DFT results

r2SCAN molecular dynamics run on BN (boron nitride) in No. 216, recoiling N atom, bonded to 4 B, 184-atom cell at 0 K, kicked along [1 0.08 0.09], 55° from pointing at a bonded neighbour, on a line that passes 0.5 Å from the N atom 3.6 Å ahead (remark: not checked against measurements) finished: stored energy of the relaxed damage for a recoil energy of 29.7 eV = 15.45 eV
r2SCAN molecular dynamics run on Sb2Te3 (antimony(III) telluride), recoiling Te atom, tetradymite structure, bonded to 6 Sb, 140-atom cell at 0 K, at r2SCAN+rVV10's lattice, kicked along [0.66 -1 0.34 -0.02], 48° from pointing at a bonded neighbour, on a line that passes 0.9 Å from the Te atom 4.2 Å ahead (remark: not checked against measurements) finished: stored energy of the relaxed damage for a recoil energy of 15.7 eV = 3.51 eV, stored energy of the relaxed damage for a recoil energy of 17.2 eV = 3.51 eV
PBEsol on r2SCAN geometries run on HfO2 (hafnia), recoiling O atom, monoclinic baddeleyite structure, axes a < b < c, β = 99°, bonded to 4 Hf, 192-atom cell at 0 K, kicked about 3° off [100], 61° from pointing at a bonded neighbour, on a line that passes 1.1 Å from the O atom 2.8 Å ahead, one trajectory after a recoil of 42.8 eV (remark: not checked against measurements) finished: stored energy E_stored of the displacement damage after structural relaxation = 5.41 eV